Computed values

| Formula | Space group | Functional | Remark | Result |
|---|---|---|---|---|
| CoMnSe2 | P-4m2 | rVV10+SOC | doubtful | density of states within about 0.2 eV of the Fermi level 0.993 states/eV per atom; largest spin moment on one atom 2.610 μB; largest orbital moment on one atom, in size 0.083 μB |
| Cs3RbAu2AsP | Pm | LDA | - | formation energy -0.56 eV/atom |
| Hf2CuGe | P4/mmm | PBEsol | - | lowest optical phonon at the zone centre (negative if imaginary) 81.00 cm⁻¹ |
| Al3BP3Sb | Amm2 | AM05 | - | hole mass (harmonic mean over directions) 0.290 m_e |
| RhPSe | P2_13 | PBEsol | without LO-TO splitting | highest zone-center phonon frequency 391 cm-1 |
| ordered CoSn0.25Si1.75 | P-43m | GFN1-xTB (tight binding) | - | shear modulus (Hill average) 47.22 GPa; Young's modulus (Hill average) 130.2 GPa; highest zone-centre vibration of the computed cell 413.9 cm⁻¹; Poisson's ratio (Hill average) 0.378; longitudinal speed of sound in a polycrystal 6.642 km/s; transverse speed of sound in a polycrystal 2.937 km/s |
| BaSnS3 | C2/m | HSEsol | - | calculated smallest direct gap 1.545 eV |
| PdAuSb | F-43m | rSCAN | - | density of states within about 0.2 eV of the Fermi level 0.456 states/eV per atom; mean Fermi velocity 8.366 10⁵ m/s |
| V2GeSi3 | Amm2 | r²SCAN | - | electron-phonon coupling constant λ 0.260; electrons' mean free path at 300 K 10.25 nm |
| ordered Hf0.5Zr0.5Ta0.5Nb0.5Ge | C2/c | r2SCAN+SOC | - | volume 18.4 Å³/atom |
| ordered Hf0.5Ti1.5P | I4mm | HSE06 | - | calculated band gap 0.00 eV |
| hafnium monosilicide (HfSi) | P6_3/mmc | LDA | doubtful | mean Fermi velocity 4.872 10⁵ m/s |